DFT results

Compound; Symmetry; System; Method; Remark; Result
B3LiN6Sr4; Im-3m, No. 229; V_B^{×}, 28 atoms/cell; r2SCAN meta-GGA; -; "net μ_spin per cell 1 μB; maximum spin magnetic moment on a single atom 0.236 μB"
Ag4O4STe; P2_13, No. 198; Mn_Ag (6-fold site), substitution level 1/16; MS1; doubtful: the moment doesn't fit the electron count, so bands are partly filled on this k-mesh; "net μ_spin per cell 4.25 μB; maximum spin magnetic moment on a single atom 4.308 μB"
wolframite-type indium vanadate; -; Sc_V, substitution level 1/4; DFT-LDA; -; "net μ_spin per cell 0.000 μB; maximum spin magnetic moment on a single atom 0.000 μB"
PdSe2O5; C2/c; Cu substituting for Pd, 1 in 4; r2SCAN meta-GGA; -; "net μ_spin per cell 1 μB; maximum spin magnetic moment on a single atom 0.664 μB"
Fe3PW2; P6_3/mmc, No. 194; S_P, substitution level 1/6; HSE06 hybrid DFT; -; "net μ_spin per cell 47.45 μB; maximum spin magnetic moment on a single atom 2.756 μB"
Hg2InRbTe4; I222, No. 23; Hg_In^{×}, 32 atoms/cell; HSE06 hybrid DFT; doubtful; net μ_spin per cell 1 μB
CoIr2W; Amm2, No. 38; W_Ir^{×} (site 3 of 3), 32 atoms/cell; DFT (PBEsol); doubtful; net μ_spin per cell 2.634 μB
Cd6MgSe3Te4; R3m, No. 160; Bi_Cd (site 5 of 6), substitution level 1/18; PBEsol+SOC; doubtful: the moment doesn't fit the electron count, so bands are partly filled on this k-mesh; "net μ_spin per cell 0.537 μB; maximum spin magnetic moment on a single atom 0.127 μB; maximum magnitude of the site-projected orbital moment 0.045 μB"
Cl6TiV; C2/m, No. 12; Co_V, substitution level 1/4; r2SCAN meta-GGA; -; "net μ_spin per cell 0.000 μB; maximum spin magnetic moment on a single atom 2.588 μB"
chalcopyrite cadmium silicon phosphide; -; Gd_Cd, substitution level 1/8; HSE06 hybrid DFT; doubtful; "net μ_spin per cell 7.75 μB; maximum spin magnetic moment on a single atom 7.189 μB"
O7P2V; P1, No. 1; N_O (site 2 of 4), substitution level 1/28; TASK; -; "net μ_spin per cell 3 μB; maximum spin magnetic moment on a single atom 1.145 μB"
Ca2Ga2O5; Ima2, No. 46; Cd_Ga (4-fold site), 25% Cd doping; mTASK; doubtful: the moment doesn't fit the electron count, so bands are partly filled on this k-mesh; "net μ_spin per cell 0.631 μB; maximum spin magnetic moment on a single atom 0.171 μB"
NbRb3Se3Te; R3m, No. 160; Nb_Te^{×}, 32 atoms/cell; r2SCAN meta-GGA; -; "net μ_spin per cell 5 μB; maximum spin magnetic moment on a single atom 2.778 μB"
CaAl2O4 (monocalcium aluminate); P2_1/m, No. 11; H_O (site 3 of 4), 12.5% H doping; r2SCAN meta-GGA; -; "net μ_spin per cell 1 μB; maximum spin magnetic moment on a single atom 0.143 μB"
alpha-vanadium pentoxide; -; Al_V, substitution level 1/8; r2SCAN meta-GGA; -; "net μ_spin per cell 2 μB; maximum spin magnetic moment on a single atom 1.422 μB"
CdF7TlZr; Cmcm, No. 63; In_Cd, substitution level 1/4; SOGGA11; -; "net μ_spin per cell 1 μB; maximum spin magnetic moment on a single atom 0.598 μB"
Ba4NiO6; R-3c, No. 167; Ni_i^{×}, 44 atoms/cell; r2SCAN meta-GGA; -; "net μ_spin per cell 4 μB; maximum spin magnetic moment on a single atom 1.366 μB"
alpha-quartz SiO2; P3221; Au substituting for Si, 16.7% Au; r2SCAN meta-GGA; -; "net μ_spin per cell 1 μB; maximum spin magnetic moment on a single atom 0.269 μB"
O8PtS2; C2/m, No. 12; vanadium incorporated on the platinum sublattice, substitution level 1/4; RS-DDH; -; "net μ_spin per cell 1 μB; maximum spin magnetic moment on a single atom 1.034 μB"
CrGaPd14; P4/mmm, No. 123; Cr_Pd^{×} (site 2 of 5), 32 atoms/cell; r2SCAN meta-GGA; doubtful; net μ_spin per cell 9.118 μB
BaLaFeNbO6; I-4; S substituting for O (6-fold site), 1 in 24; HSEsol; -; "net μ_spin per cell 16 μB; maximum spin magnetic moment on a single atom 3.590 μB"
Al3AsSb2; I-4m2, No. 119; V_As^{×}, 54 atoms/cell; DFT (PBEsol); doubtful; "net μ_spin per cell 0.500 μB; maximum spin magnetic moment on a single atom 0.032 μB"
Ag2HgBr4 (silver tetrabromomercurate); I-42m, No. 121; Se_Br, substitution level 1/20; DFT-LDA; -; "net μ_spin per cell 0.999 μB; maximum spin magnetic moment on a single atom 0.453 μB"
Y4Zr3O12; P-1; V substituting for Zr (site 2 of 2), 1 in 6; r²SCAN+rVV10; -; "net μ_spin per cell 1 μB; maximum spin magnetic moment on a single atom 0.821 μB"
Ba4BrFN2; R-3m, No. 166; C_N, substitution level 1/8; vdW-DF2; -; "net μ_spin per cell 1 μB; maximum spin magnetic moment on a single atom 0.305 μB"
Br2CuFeI2; P1, No. 1; S_I (site 1 of 2), substitution level 1/8; GAM; -; "net μ_spin per cell 0.999 μB; maximum spin magnetic moment on a single atom 3.609 μB"
AuCsPRb; P2_1/m, No. 11; V_P^{×}, 32 atoms/cell; DFT (PBEsol); doubtful; "net μ_spin per cell 0.250 μB; maximum spin magnetic moment on a single atom 0.013 μB"
Cl6LiNa2Rh; R3, No. 146; Rh_i^{×}, 30 atoms/cell; BEEF-vdW; -; "net μ_spin per cell 1 μB; maximum spin magnetic moment on a single atom 1.406 μB"
Ga6Al2P7Sb; P1; neutral P vacancy (site 5 of 7), 32-atom cell; DFT (PBEsol); doubtful; "net μ_spin per cell 0.176 μB; maximum spin magnetic moment on a single atom 0.027 μB"
Na3TlI4; Cmmm; Te substituting for I (next to 5 Na and 1 Tl), 6.25% Te; DFT (PBEsol); -; "net μ_spin per cell 1 μB; maximum spin magnetic moment on a single atom 0.197 μB"
MgO10V4; Amm2, No. 38; Cr_V (8-fold site), 25% Cr doping; HISS; -; "net μ_spin per cell 3 μB; maximum spin magnetic moment on a single atom 1.003 μB"
MoSeTe7W3; P3m1, No. 156; Bi_Te (site 3 of 7), substitution level 1/21; N12; doubtful; "net μ_spin per cell 0.222 μB; maximum spin magnetic moment on a single atom 0.035 μB"